Computed values

Formula	Space group	Method	Remark	Formation enthalpy [eV per atom]
Sn₃Se₂Te	P3̄m1, #164	optB88-vdW	-	-0.5
SnPt₂Y	P6₃/mmc, #194	r2SCAN+rVV10	doubtful: it includes the strain energy of another functional's geometry	-1.1